DFT results

1. reaction Ru(CH2CHCHCH2)(PhEt)* → Ru(CH2CHCHCH)(PhEt)* + H* on Ru(0001) precovered with 7.5 O per nm², 1.59 nm² cell, PhEt: ethylbenzene: rev-vdW-DF2 (remark: the barrier may be far too high, as the path may not begin at the reactant's lowest pose) d_TS(C-H), breaking bond 1.62 Å, magnitude of the imaginary vibrational wavenumber at the saddle point, slab kept rigid 694 cm^-1, net adsorbate charge at the transition state from Bader analysis 0.07 e, ZPE correction to E_a,fwd -0.14 eV
2. elementary step CHC(CF₃)O* + O* → CC(CF₃)O* + OH* on Ir(100): rev-vdW-DF2 d_TS(C-H), breaking bond 1.41 Å, forming H-O bond distance at the TS 1.19 Å, magnitude of the imaginary vibrational wavenumber at the saddle point, slab kept rigid 1289 cm^-1, net adsorbate charge at the transition state from Bader analysis -1.35 e, ZPE correction to E_a,fwd -0.14 eV